Computed values

compound, system, theory, remark, result
"Hf(NMe2)4 adsorbed on TiN(111), with a full layer of O in the places of the next N", "molecular adsorption, coverage 0.68 nm⁻²", vdW-DF2, an idealized termination; a bond of the surface opens, minimum N-Ti distance between adsorbate N and surface Ti 2.10 Å
NH₂ on the clean rutile TiO₂(110) surface, "molecular adsorption, coverage 0.87 nm⁻²", r2SCAN+rVV10, -, minimum N-Ti distance between adsorbate N and surface Ti 2.18 Å; largest N-H bond length change upon adsorption -0.006 Å